| Compound | Functional | Energy relative to the Pna21 structure [meV/atom] |
|---|---|---|
| chalcopyrite magnesium silicon nitride | DFT-LDA | 28.45 |